1. Br2 Ca1 O4 (C2/m), gap: HSE06, wavelength: 589, thickness: 500: an independent-particle absorption spectrum (r2SCAN, shifted to HSE06's gap) Abbe number (νd) 13.7
2. Cl1 Ga1 Te1 (Pnnm): r2SCAN+D4 with independent particles and HSE06's gap Abbe number (νd) 10.1
3. Ag1 F5 Si1 (I-4), gap: HSE06, wavelength: 589, thickness: 500: an independent-particle absorption spectrum (r2SCAN, shifted to HSE06's gap) Abbe number (νd) 85.1
4. monoclinic scandium oxyfluoride (P2_1/c), gap: HSE06, wavelength: 589, thickness: 500: an independent-particle absorption spectrum (r2SCAN, shifted to HSE06's gap) Abbe number (νd) 48.5
5. Na3 O1 S3 V1 (Cmc2_1), gap: HSE06, wavelength: 589, thickness: 500: an independent-particle absorption spectrum (r2SCAN+rVV10, shifted to HSE06's gap) Abbe number (νd) 6.6
6. thorium germanate (I4_1/a): r2SCAN with independent particles and HSE06's gap Abbe number (νd) 51.1
7. layered alpha-lithium aluminum oxide, gap: HSE06, wavelength: 589, thickness: 500: an independent-particle absorption spectrum (r2SCAN, shifted to HSE06's gap) Abbe number (νd) 88.7
8. MgCl2 (Pnma), gap: HSE06, wavelength: 589, thickness: 500: an independent-particle absorption spectrum (r2SCAN+rVV10, shifted to HSE06's gap) Abbe number (νd) 52.0